{"formula": "tetragonal AlInP₂(100) [zincblende (110)] deposited on orthorhombic BaZnF₄(010)", "xc": "r²SCAN+rVV10 with HSE06 band edges", "valence band offset ΔE_v (positive if lower in BaZnF₄) [eV]": 4.19, "conduction band offset ΔE_c (positive if lower in BaZnF₄) [eV]": -0.788}
{"formula": "rhombohedral RbHoO₂(0001) deposited on cubic Ge(111)", "xc": "r²SCAN+rVV10 with HSE06 band edges", "remark": "4f levels left out", "valence band offset ΔE_v (positive if lower in Ge) [eV]": -0.973, "conduction band offset ΔE_c (positive if lower in Ge) [eV]": 3.42}
{"formula": "cubic CaO(100) deposited on TiO₂(100) [P4₂/mnm]", "xc": "r²SCAN+rVV10 with HSE06 band edges", "valence band offset ΔE_v (positive if lower in TiO₂) [eV]": 2.22, "conduction band offset ΔE_c (positive if lower in TiO₂) [eV]": 4.15}
{"formula": "cubic BAs(111)A deposited on hexagonal WSe₂(0001), lattice match 2", "xc": "r²SCAN+rVV10 with HSE06 band edges", "valence band offset ΔE_v (positive if lower in WSe₂) [eV]": 0.555, "conduction band offset ΔE_c (positive if lower in WSe₂) [eV]": 0.894}
{"formula": "F-43m SiGe(110) on R-3c LaAlO3(10-14)", "xc": "r²SCAN+rVV10 with HSE06 band edges", "valence band offset ΔE_v (positive if lower in LaAlO₃) [eV]": 4.91, "conduction band offset ΔE_c (positive if lower in LaAlO₃) [eV]": 0.671}
{"formula": "R-3m NaHF2(01-12) on Fm-3m MgS(100)", "xc": "r²SCAN+rVV10 with HSE06 band edges", "valence band offset ΔE_v (positive if lower in MgS) [eV]": -5.80, "conduction band offset ΔE_c (positive if lower in MgS) [eV]": -0.222}
{"formula": "hexagonal AlN(101̄0) deposited on rhombohedral RbTbS₂(101̄1)", "xc": "r²SCAN+rVV10 with HSE06 band edges", "remark": "4f levels left out", "valence band offset ΔE_v (positive if lower in RbTbS₂) [eV]": -0.797, "conduction band offset ΔE_c (positive if lower in RbTbS₂) [eV]": 1.72}
{"formula": "rhombohedral La₄Ti₃O₁₂(101̄4) deposited on cubic Si(100)", "xc": "r²SCAN+rVV10 with HSE06 band edges", "valence band offset ΔE_v (positive if lower in Si) [eV]": -3.31, "conduction band offset ΔE_c (positive if lower in Si) [eV]": 0.0702}
{"formula": "α-BiTaO₄(010) deposited on hexagonal AlN(112̄0)", "xc": "r²SCAN+rVV10 with HSE06 band edges", "valence band offset ΔE_v (positive if lower in AlN) [eV]": -1.35, "conduction band offset ΔE_c (positive if lower in AlN) [eV]": -2.79}
{"formula": "cubic PbSe(110) deposited on rhombohedral RbHoSe₂(101̄4)", "xc": "r²SCAN+rVV10 with HSE06 band edges", "remark": "4f levels left out", "valence band offset ΔE_v (positive if lower in RbHoSe₂) [eV]": 0.658, "conduction band offset ΔE_c (positive if lower in RbHoSe₂) [eV]": -1.60}
{"formula": "α-B₆O(011̄2) deposited on orthorhombic AlGaN₂(100) [wurtzite (11-20)]", "xc": "r²SCAN+rVV10 with HSE06 band edges", "valence band offset ΔE_v (positive if lower in AlGaN₂) [eV]": 1.23, "conduction band offset ΔE_c (positive if lower in AlGaN₂) [eV]": -0.353}
{"formula": "trigonal ZrS₂(0001) deposited on half-Heusler DyNiSb(100), lattice match 2", "xc": "r²SCAN+rVV10 with HSE06 band edges", "remark": "4f levels left out", "valence band offset ΔE_v (positive if lower in DyNiSb) [eV]": -1.37, "conduction band offset ΔE_c (positive if lower in DyNiSb) [eV]": -0.134}
{"formula": "orthorhombic GeS(001) deposited on rhombohedral SrZrN₂(101̄4)", "xc": "r²SCAN+rVV10 with HSE06 band edges", "valence band offset ΔE_v (positive if lower in SrZrN₂) [eV]": 0.212, "conduction band offset ΔE_c (positive if lower in SrZrN₂) [eV]": 0.753}
{"formula": "Fm-3m CeO2(111) on R-3m RbLuS2(0001)", "xc": "r²SCAN+rVV10 with HSE06 band edges", "valence band offset ΔE_v (positive if lower in RbLuS₂) [eV]": -2.46, "conduction band offset ΔE_c (positive if lower in RbLuS₂) [eV]": -2.21}
{"formula": "hexagonal Li₃As(101̄0) deposited on hexagonal WSe₂(0001), lattice match 2", "xc": "r²SCAN+rVV10 with HSE06 band edges", "valence band offset ΔE_v (positive if lower in WSe₂) [eV]": 1.08, "conduction band offset ΔE_c (positive if lower in WSe₂) [eV]": 0.745}
{"formula": "hexagonal BN(0001) deposited on trigonal SrMg₂Bi₂(0001), lattice match 2", "xc": "r²SCAN+rVV10 with HSE06 band edges", "valence band offset ΔE_v (positive if lower in SrMg₂Bi₂) [eV]": -3.70, "conduction band offset ΔE_c (positive if lower in SrMg₂Bi₂) [eV]": 1.25}
{"formula": "cubic InAs(100) deposited on hexagonal Sc₂O₂S(0001), lattice match 2", "xc": "r²SCAN+rVV10 with HSE06 band edges", "valence band offset ΔE_v (positive if lower in Sc₂O₂S) [eV]": 1.79, "conduction band offset ΔE_c (positive if lower in Sc₂O₂S) [eV]": -1.16}
{"formula": "orthorhombic Si₂CN₄(100) deposited on rock-salt PbPo(100)", "xc": "r²SCAN+rVV10 with HSE06 band edges", "valence band offset ΔE_v (positive if lower in PbPo) [eV]": -2.28, "conduction band offset ΔE_c (positive if lower in PbPo) [eV]": 3.35}
{"formula": "trigonal TiS₂(0001) deposited on cubic Lu₂O₃(110)", "xc": "r²SCAN+rVV10 with HSE06 band edges", "valence band offset ΔE_v (positive if lower in Lu₂O₃) [eV]": 0.714, "conduction band offset ΔE_c (positive if lower in Lu₂O₃) [eV]": -4.39}
{"formula": "tetragonal HfO₂(100) deposited on cubic SnTe(110)", "xc": "r²SCAN+rVV10 with HSE06 band edges", "valence band offset ΔE_v (positive if lower in SnTe) [eV]": -3.94, "conduction band offset ΔE_c (positive if lower in SnTe) [eV]": 2.11}
{"formula": "cubic ZnS(110) deposited on β-Ba₂TiO₄(101̄)", "xc": "r²SCAN+rVV10 with HSE06 band edges", "valence band offset ΔE_v (positive if lower in Ba₂TiO₄) [eV]": 0.839, "conduction band offset ΔE_c (positive if lower in Ba₂TiO₄) [eV]": -1.52}
{"formula": "I-42d CuBS2(103) on P6322 BaAl2O4(0001)", "xc": "r²SCAN+rVV10 with HSE06 band edges", "valence band offset ΔE_v (positive if lower in BaAl₂O₄) [eV]": 1.76, "conduction band offset ΔE_c (positive if lower in BaAl₂O₄) [eV]": -1.13}
{"formula": "trigonal Si₃N₄(101̄0) deposited on cubic Si(100), lattice match 2", "xc": "r²SCAN+rVV10 with HSE06 band edges", "valence band offset ΔE_v (positive if lower in Si) [eV]": -2.69, "conduction band offset ΔE_c (positive if lower in Si) [eV]": 2.34, "expt.": "the interface of Si with Si3N4 (amorphous): valence band offset = 1.5 eV (Si's edge is the higher, film, approximate value), conduction band offset = 2 eV (in size, film)"}
{"formula": "Fm-3m PbS(110) on Pnma LaScO3(001)", "xc": "r²SCAN+rVV10 with HSE06 band edges", "valence band offset ΔE_v (positive if lower in LaScO₃) [eV]": 2.14, "conduction band offset ΔE_c (positive if lower in LaScO₃) [eV]": -3.26}
{"formula": "β-TeO₃(101̄1) deposited on rhombohedral Al₂O₃(011̄2), lattice match 3", "xc": "r²SCAN+rVV10 with HSE06 band edges", "valence band offset ΔE_v (positive if lower in Al₂O₃) [eV]": -0.0255, "conduction band offset ΔE_c (positive if lower in Al₂O₃) [eV]": -5.07}
{"formula": "Pm-3m LaAlO3(110) on F-43m CdSe(110)", "xc": "r²SCAN+rVV10 with HSE06 band edges", "valence band offset ΔE_v (positive if lower in CdSe) [eV]": -1.77, "conduction band offset ΔE_c (positive if lower in CdSe) [eV]": 1.70}
{"formula": "orthorhombic Bi₂SiO₅(100) deposited on tetragonal Ba₂TiSi₂O₈(100)", "xc": "r²SCAN+rVV10 with HSE06 band edges", "valence band offset ΔE_v (positive if lower in Ba₂TiSi₂O₈) [eV]": 0.562, "conduction band offset ΔE_c (positive if lower in Ba₂TiSi₂O₈) [eV]": -1.56}
{"formula": "cubic InAs(110) deposited on hexagonal Ba₄Ta₂O₉(101̄0)", "xc": "r²SCAN+rVV10 with HSE06 band edges", "valence band offset ΔE_v (positive if lower in Ba₄Ta₂O₉) [eV]": 1.72, "conduction band offset ΔE_c (positive if lower in Ba₄Ta₂O₉) [eV]": -3.58}
{"formula": "rhombohedral ZnPtF₆(011̄2) deposited on orthorhombic SrCO₃(101)", "xc": "r²SCAN+rVV10 with HSE06 band edges", "valence band offset ΔE_v (positive if lower in SrCO₃) [eV]": -1.90, "conduction band offset ΔE_c (positive if lower in SrCO₃) [eV]": -4.04}
{"formula": "Fm-3m AgCl(100) on P-3m1 SnSe2(0001), fit 2", "xc": "r²SCAN+rVV10 with HSE06 band edges", "valence band offset ΔE_v (positive if lower in SnSe₂) [eV]": 0.382, "conduction band offset ΔE_c (positive if lower in SnSe₂) [eV]": 1.47}
{"formula": "cubic ZrO₂(111) deposited on zircon-type GdVO₄(100)", "xc": "r²SCAN+rVV10 with HSE06 band edges", "remark": "4f levels left out", "valence band offset ΔE_v (positive if lower in GdVO₄) [eV]": 0.268, "conduction band offset ΔE_c (positive if lower in GdVO₄) [eV]": 0.804}
{"formula": "tetragonal Sr₂ZnN₂(001) deposited on tetragonal SnO(001)", "xc": "r²SCAN+rVV10 with HSE06 band edges", "valence band offset ΔE_v (positive if lower in SnO) [eV]": 0.0234, "conduction band offset ΔE_c (positive if lower in SnO) [eV]": 1.40}